Calculated properties

triclinic NiV$_3$O$_9$ [#2] by r²SCAN => bulk modulus K 45 GPa